DFT (r2SCAN) gives a missing Si atom close to the SiO<sub>2</sub>/Si(111) heterointerface (0.9 Å into the Si from interface 1, at a site bonded to 1 O + 3 Si) (remark: one site in one model; includes a wider rearrangement of the stack; the carrier is trapped on other atoms nearby; its rebonding leaves an atom further out short of a bond; a broken-symmetry spin state; the same calculation in HSE06 missed its lab check) an ε(0/-1) − E<sub>VBM</sub>, Si of 0.66 eV.